Crystal & Space group & Theory & Remark & Enthalpy of mixing ΔH$_{mix}$ from the I$\bar{4}$2d end members BeSiSb$_2$ and BeSiBi$_2$ [meV atom⁻¹] \\
\hline
BeSiBiSb & Cc & DFT (LDA) & doubtful: it includes the strain energy of another functional's geometry & 0.973 \\